Calculated properties

When BiCaBa (space group #129) is calculated with hybrid DFT (HSE06), the size of the largest magnetic moment inside any calcium atomic sphere is 0.18 μ_B and the size of the largest magnetic moment inside any barium atomic sphere is 0.15 μ_B.